As measured, Co1 Fe1 (Pm-3m) has an ordered moment of 2.9 μB (for Fe, ordered alloy, neutron diffraction and magnetometer). Co1 Fe1 [Cmmm] was studied in PBEsol, where its near-Fermi-level density of states (DOS, window half-width ≈ 0.2 eV) equals 0.907 states/eV per atom, its average electron speed at the Fermi level equals 3.456 10⁵ m/s, its degree of spin polarisation around E_F equals -64.21 % and its largest single-site spin moment (m_max) equals 2.520 Bohr magnetons.
Within LDA, the (010) surface of GeSi4C [Imm2] (5.4 Å film) is found to have a near-Fermi-level density of states (DOS, window half-width ≈ 0.2 eV) of 0.452 states/eV per atom.
Within PBEsol, Bi2 Ni3 Sn2(110) [C2/m] (film 7.7 angstroms in thickness) is found to have a near-Fermi-level density of states (DOS, window half-width ≈ 0.2 eV) of 0.494 states/eV per atom.
AlB2-type tantalum diboride(11-20) [P6/mmm] (film 9.3 angstroms in thickness) was studied in LDA+SOC, where its near-Fermi-level density of states (DOS, window half-width ≈ 0.2 eV) equals 0.284 states/eV per atom.